Calculated properties

Formula  Functional  Remark  Result
one adsorbed antimony atom at a step with a triangular microfacet (B type) on the (111) surface of palladium  transition-state theory on r²SCAN+rVV10 with PBEsol's prefactor  this method missed its lab check on barriers; the slab's magnetism may be an artefact; the prefactor is assumed, and may be tenfold off; only a scale, as the barrier is under 3 kT  exchange-mediated step-descent rate per path, 25 °C 3.7e+11 s⁻¹; exchange-mediated step-descent rate per path, 100 °C 5.3e+11 s⁻¹; exchange-mediated step-descent rate per path, 250 °C 8e+11 s⁻¹; exchange-mediated step-descent rate per path, 400 °C 1e+12 s⁻¹
a single Bi adatom at an A step (with a square microfacet) of Rh(111)  transition-state theory on PBEsol  the same calculation in r2SCAN+rVV10 missed its lab check on barriers; the prefactor is assumed, and may be tenfold off  exchange-mediated step-descent rate per path, 25 °C 0.021 s⁻¹; exchange-mediated step-descent rate per path, 100 °C 12 s⁻¹; exchange-mediated step-descent rate per path, 250 °C 18000 s⁻¹; exchange-mediated step-descent rate per path, 400 °C 1e+06 s⁻¹
isolated In adatom at the A step of stepped Au(111) (square microfacet)  transition-state theory on r²SCAN+rVV10  this method missed its lab check on barriers; the prefactor is assumed, and may be tenfold off; only a scale, as the barrier is under 3 kT  exchange-mediated step-descent rate per path, 250 °C 1.1e+11 s⁻¹; exchange-mediated step-descent rate per path, 400 °C 1.7e+11 s⁻¹
isolated Zr adatom at the A step of stepped Hf(0001) (square microfacet)  transition-state theory on PBEsol  the same calculation in r2SCAN+rVV10 missed its lab check on barriers; the prefactor is assumed, and may be tenfold off  exchange-mediated step-descent rate per path, 25 °C 1000 s⁻¹; exchange-mediated step-descent rate per path, 100 °C 82000 s⁻¹; exchange-mediated step-descent rate per path, 250 °C 1.2e+07 s⁻¹; exchange-mediated step-descent rate per path, 400 °C 2e+08 s⁻¹
isolated Fe adatom at the A step of stepped Ru(0001) (square microfacet)  transition-state theory on RPBE with PBEsol's prefactor  the same calculation in r2SCAN+rVV10 missed its lab check on barriers; the prefactor is assumed, and may be tenfold off  exchange-mediated step-descent rate per path, 25 °C 150 s⁻¹; exchange-mediated step-descent rate per path, 100 °C 17000 s⁻¹; exchange-mediated step-descent rate per path, 250 °C 4e+06 s⁻¹; exchange-mediated step-descent rate per path, 400 °C 8.1e+07 s⁻¹
Zr monomer at a close-packed step on Pt(100)  transition-state theory on PBEsol with r²SCAN+rVV10's prefactor  the same calculation in r2SCAN+rVV10 missed its lab check on barriers; the adatom is metastable, as it's lower once it enters or rearranges the surface; the prefactor is assumed, and may be tenfold off  exchange-mediated step-descent rate per path, 25 °C 1700 s⁻¹; exchange-mediated step-descent rate per path, 100 °C 120000 s⁻¹; exchange-mediated step-descent rate per path, 250 °C 1.6e+07 s⁻¹; exchange-mediated step-descent rate per path, 400 °C 2.4e+08 s⁻¹
a single W adatom at a B step (with a triangular microfacet) of Ir(111)  transition-state theory on RPBE with r²SCAN+rVV10's prefactor  the same calculation in r2SCAN+rVV10 missed its lab check on barriers; the search for paths was incomplete; the adatom is metastable, as it's lower once it enters or rearranges the surface; a saddle lies slightly off the traced path; the prefactor is assumed, and may be tenfold off  exchange-mediated step-descent rate per path, 25 °C 640000 s⁻¹; exchange-mediated step-descent rate per path, 100 °C 1.4e+07 s⁻¹; exchange-mediated step-descent rate per path, 250 °C 4.7e+08 s⁻¹; exchange-mediated step-descent rate per path, 400 °C 3.3e+09 s⁻¹
Mo monomer at a close-packed step on V(110)  transition-state theory on r²SCAN+rVV10 with PBEsol's prefactor  this method missed its lab check on barriers; the adatom is metastable, as it's lower once it enters or rearranges the surface; the prefactor is assumed, and may be tenfold off  exchange-mediated step-descent rate per path, 25 °C 4.6e+09 s⁻¹; exchange-mediated step-descent rate per path, 100 °C 1.5e+10 s⁻¹; exchange-mediated step-descent rate per path, 250 °C 6.2e+10 s⁻¹
isolated Nb adatom at the A step of stepped Cu(111) (square microfacet)  transition-state theory on RPBE with r²SCAN+rVV10's prefactor  the same calculation in r2SCAN+rVV10 missed its lab check on barriers; the adatom is metastable, as it's lower once it enters or rearranges the surface; the prefactor is assumed, and may be tenfold off  exchange-mediated step-descent rate per path, 25 °C 2.3e+10 s⁻¹; exchange-mediated step-descent rate per path, 100 °C 5.5e+10 s⁻¹
isolated In adatom at the A step of stepped Al(111) (square microfacet)  transition-state theory on PBEsol with r²SCAN+rVV10's prefactor  the same calculation in r2SCAN+rVV10 missed its lab check on barriers; the prefactor is assumed, and may be tenfold off; only a scale, as the barrier is under 3 kT  exchange-mediated step-descent rate per path, 400 °C 4.9e+10 s⁻¹
a single Hf adatom at a B step (with a triangular microfacet) of Ti(0001)  transition-state theory on r²SCAN+rVV10 with PBEsol's prefactor  this method missed its lab check on barriers; the adatom is metastable, as it's lower once it enters or rearranges the surface; the prefactor is assumed, and may be tenfold off  exchange-mediated step-descent rate per path, 25 °C 58000 s⁻¹; exchange-mediated step-descent rate per path, 100 °C 1.8e+06 s⁻¹; exchange-mediated step-descent rate per path, 250 °C 9.2e+07 s⁻¹; exchange-mediated step-descent rate per path, 400 °C 8.1e+08 s⁻¹
a single Cu adatom at a close-packed step of Ta(110)  transition-state theory on RPBE with PBEsol's prefactor  the same calculation in r2SCAN+rVV10 missed its lab check on barriers; the prefactor is assumed, and may be tenfold off  exchange-mediated step-descent rate per path, 100 °C 0.020 s⁻¹
a single Sb adatom at an A step (with a square microfacet) of Ag(111)  transition-state theory on r²SCAN+rVV10  this method missed its lab check on barriers; the prefactor is assumed, and may be tenfold off; only a scale, as the barrier is under 3 kT  exchange-mediated step-descent rate per path, 25 °C 1.5e+11 s⁻¹; exchange-mediated step-descent rate per path, 100 °C 2.5e+11 s⁻¹; exchange-mediated step-descent rate per path, 250 °C 4.5e+11 s⁻¹; exchange-mediated step-descent rate per path, 400 °C 6.2e+11 s⁻¹
one adsorbed Mg atom at an A-type step (square, {100}-like step face) on Mg(0001)  transition-state theory on r²SCAN+rVV10  this method missed its lab check on barriers; the prefactor is assumed, and may be tenfold off; only a scale, as the barrier is under 3 kT  exchange-mediated step-descent rate per path, 25 °C 1e+12 s⁻¹; exchange-mediated step-descent rate per path, 100 °C 1e+12 s⁻¹; exchange-mediated step-descent rate per path, 250 °C 1.1e+12 s⁻¹; exchange-mediated step-descent rate per path, 400 °C 1.1e+12 s⁻¹